Computed values

- HCOOH(a) → COOH(a) + H(a) on Ru(10-15) precovered with 0.6 p-cymene/nm², 1.69 nm² cell, cymene: p-cymene: harmonic transition-state theory on RPBE//rev-vdW-DF2 (remark: an adsorbed state may be short-lived; the search may have missed a lower arrangement of the layer) 200 °C forward rate constant, log10(k/s⁻¹) 11.1, 300 °C forward rate constant, log10(k/s⁻¹) 11.6, 400 °C forward rate constant, log10(k/s⁻¹) 11.9
- dissociation of adsorbed CH3CH2CH into CH3CH2C* and H* on Al-terminated ZrAl3(110) (D0₂₃ structure): harmonic transition-state theory on RPBE//rev-vdW-DF2 200 °C forward rate constant, log10(k/s⁻¹) 0.4, 300 °C forward rate constant, log10(k/s⁻¹) 2.7, 400 °C forward rate constant, log10(k/s⁻¹) 4.2, common logarithm of the rate constant of the back reaction in s⁻¹ per site, at 300 °C and unit coverages 7.5
- the reaction SiH(CH3)3* → Si(CH3)3* + H* on Mo(110) precovered with 10.7 O per nm², 1.12 nm² cell: harmonic transition-state theory on rev-vdW-DF2 (remark: this method missed its lab check on clean surfaces' barriers; the layer has a lower arrangement that the search missed; the barrier may be too high, as the path starts above the reactants' lowest state; the saddle has no imaginary mode on a rigid slab; may be too fast, as any rise to the separated fragments isn't counted) 200 °C forward rate constant, log10(k/s⁻¹) 2.5, 300 °C forward rate constant, log10(k/s⁻¹) 4.1, 400 °C forward rate constant, log10(k/s⁻¹) 5.3
- the reaction N2* → 2 N* on Al/Ru-terminated RuAl(110): harmonic transition-state theory on rev-vdW-DF2 (remark: this method missed its lab check on barriers) 200 °C forward rate constant, log10(k/s⁻¹) -7.4, 300 °C forward rate constant, log10(k/s⁻¹) -4.0, 400 °C forward rate constant, log10(k/s⁻¹) -1.7, common logarithm of the rate constant of the back reaction in s⁻¹ per site, at 300 °C and unit coverages -10.7, log10 γ at 300 °C, γ = reaction probability per gas-surface collision -11.6